Formula; Space group; Case; Theory; Remark; A(¹¹⁹Sn) principal value (smallest in magnitude) [MHz]; Principal ¹¹⁹Sn hyperfine coupling constant of intermediate magnitude [MHz]; Principal ¹¹⁹Sn hyperfine coupling constant of largest magnitude [MHz]
α-quartz silicon dioxide; P3₂21, #154; defect pair of Si-site Sn and O-site S, charge +3, spin 1/2, about C1 symmetry, nucleus: Sn with 3 O at 1.91 to 2.24 Å and 1 Si at 2.62 Å, part of the defect, 3.54 Å from the atom with the most spin; HSE06 hybrid DFT; the isotropic part lacks core polarization; -0.75; -1.17; -6.39